[rev-vdW-DF2] CH2OH adsorbed on Mo(110) precovered with 5.3 Cl per nm², 1.12 nm² cell (remark: the layer rearranges into a higher form than its reference, and a lower one may exist): shortest C–Mo bond length between adsorbate and surface = 2.26 Å, shortest O–Mo bond length between adsorbate and surface = 2.23 Å, length of the C–H bond in the adsorbed state = 1.11 Å, length of the C–O bond in the adsorbed state = 1.50 Å, length of the O–H bond in the adsorbed state = 0.98 Å